Calculated properties

1. 3C-SiC, hafnium incorporated on the carbon sublattice (Hf_C), charge-neutral defect, Hf relaxed from the lattice site to an interstitial-like position next to a vacancy: HSE (remark: from a small supercell, whose images affect the defect strongly) Hf–C distance for the 3 nearest C atoms among the neighbors of Hf and of its initial site 2.33 Å, k_stretch(Hf–C) for the 3 nearest C neighbouring Hf or its starting site 6.0 eV/Å², Hf–Si distance for the 3 nearest Si atoms among the neighbors of Hf and of its initial site 2.33 Å, k_stretch(Hf–Si) for the 3 nearest Si neighbouring Hf or its starting site 17.3 eV/Å², d(Hf–Si) for the 4th closest Si atom among the neighbours of Hf and of its initial site 2.72 Å, Hf–Si stretching force constant for the 4th nearest Si among the neighbors of Hf and of its initial site 4.6 eV/Å²